rev-vdW-DF2 run on SiCl3(ads) → SiCl2(ads) + Cl(ads) on the Mo(111) surface (remark: further bonds break past the saddle) finished: transition-state Si–Cl bond length for the bond being broken = 3.13 Å, imaginary frequency of the transition state (magnitude, rigid slab) = 29 cm-1, Q_ads^TS (Bader, net) = -0.94 e, ZPE difference between transition state and initial state = -0.02 eV
transition-state theory on r2SCAN+rVV10 run on a-SiO2 with 4.1 F/nm², reaction F* + BuSH → SBu* + HF (BuSH = butanethiol), cell footprint 1.45 nm², gas pressure set to 10 Pa (remark: this method missed its lab check on sticking probabilities; one patch of a glass that a learned potential made; the slab has a lower form; with estimated vibrations) finished: kB T² d ln k/dT for the reaction from the adsorbed state at 250 °C = 1.75 eV, log10(A / s⁻¹) for the reaction from the adsorbed state at 250 °C = 12.4, log10 k_fwd (k_fwd in s⁻¹, adsorbed reactant) at 250 °C = -4.4, log10(k_rev/s⁻¹) at 250 °C = 4.6, log10 of the reactive sticking coefficient at 250 °C = -16.3
r2SCAN+rVV10//rev-vdW-DF2 run on reaction Rh(acac)3* → Rh(CH3C(O)CHC(CH2)O)(acac)2* + H* on Rh(111) precovered with 23.5 B per nm², 1.57 nm² cell, acac: acetylacetonate (remark: the same calculation in rev-vdW-DF2 missed its lab check on clean surfaces' barriers; the surface itself rearranges; the layer rearranges into a higher form than its reference, and a lower one may exist; the layer has a lower arrangement that the search missed; the search may have missed a lower arrangement of the layer; the slab's lower magnetic state isn't used) finished: activation barrier for the back reaction starting from separately adsorbed products = 4.05 eV
scalar-relativistic r2SCAN run on free pair of neutral selenium and ruthenium atoms, spin treatment: unrestricted, state: lowest found finished: 2M_S at R = 0.8 Å = 2, 2M_S at R = 0.9 Å = 2, 2M_S at R = 1 Å = 2, 2M_S at R = 1.1 Å = 2, 2M_S at R = 1.2 Å = 2, 2M_S at R = 1.3 Å = 0.00